First-principles data

When Ge substituting for Sb (7-fold site) in BaSbH in P1 (1 in 12) is calculated with SOGGA11-X (remark: doubtful), the calculated widest band gap in the vicinity of the Fermi level is 1.678 eV and the calculated energy gap between occupied and unoccupied states is 1.678 eV. When the neutral $\mathrm{V_{B}}$ defect (site 2 of 3) in Al$_{2}$B$_{3}$N$_{6}$Sc in Cm (periodic cell with 36 atoms) is calculated with optB86b-vdW, the calculated widest band gap in the vicinity of the Fermi level is 1.801 eV and the calculated energy gap between occupied and unoccupied states is 0.558 eV.